Calculations on the (10-10) surface of Sr2Au3Al6 (P-62m, #189) (20.6 Å thick film) with r2SCAN+SOC yield a calculated energy gap of 0.00 eV. With r2SCAN meta-GGA, we obtain for the (010) surface of IrRh2In3 (Cmmm, #65) (6.6 Å thick film) a calculated energy gap of 0.00 eV. With optB88-vdW, we obtain for MgAgInSe3 (Cm) a calculated energy gap of 0.29 eV. Calculations on the (001) surface of HfVO4 (Pmmm, #47) (10.0 Å thick film) with HSE06 hybrid DFT (remark: doubtful) yield a calculated energy gap of 1.59 eV.